Computed values

Formula; Symmetry; Method; Remark; ΔEf [eV per atom]
Nb-Ir-Al compound NbIr3Al2; P4/mmm, tetragonal; AM05; doubtful: it includes the strain energy of another functional's geometry; -0.83
C18H10Cl2P2O4; P2_1/c, monoclinic; optB86b-vdW; doubtful: it includes the strain energy of another functional's geometry; -0.15
Sn2Ta2S7Se; P3m1, trigonal; rVV10; -; -0.73
hafnium tantalum telluride (Hf2TaTe6); C2/m, monoclinic; r2SCAN+D3(BJ)-ATM; -; -0.76
Mn2W7; P-3m1; PET-OMat-S (machine-learned potential); -; 0.11
Ru-Rh-Co compound Ru4Rh3Co; Pm, monoclinic; MACE-MPA-0 (machine-learned potential); -; 0.05
Ti2NbSi3C6; P3m1, trigonal; PBEsol; -; -0.01
hafnium tantalum boride (Hf2TaB6); P6/mmm, hexagonal; HSE06; -; -0.99
MnMoSe3Te; Pm; MACE-MPA-0 (machine-learned potential); doubtful: it includes the strain energy of another functional's geometry; -0.41
NiPd4In; Cmmm; r2SCAN+rVV10; -; -0.27
Co3Ti3Ge2Si; P-62m, hexagonal; PBEsol; -; -0.75
iron indium silicide (Fe6InSi); R-3m, rhombohedral; PET-OMat-S (machine-learned potential); -; -0.03
Co-Au-In compound Co4Au5In; P4/mmm, tetragonal; MACE-MPA-0 (machine-learned potential); -; 0.25
Ag-Pt-Cu-Al compound AgPt3Cu2Al3; Pmm2, orthorhombic; MACE-MPA-0 (machine-learned potential); -; -0.02
titanium vanadium nitride (Ti2V3N5); P-6m2, hexagonal; PBEsol; -; -1.46
CuSbF6; P-31c, trigonal; r2SCAN+D3(BJ); -; -2.21